{"formula": "AlPSSe₃", "sg": "#1", "xc": "MACE-MPA-0+D3(BJ) (machine-learned potential)", "lowest optical phonon at the zone centre (negative if imaginary) [cm⁻¹]": 62.21}